First-principles data

crystal, symmetry, system, method, energy relative to the unstrained structure [meV atom⁻¹], average in-plane stress (tensile positive) [GPa]
Si3CGe2, P3m1, -1.5% biaxial strain in the (10-10) plane, PET-OMAD-S (machine-learned potential), 5.285, -3.238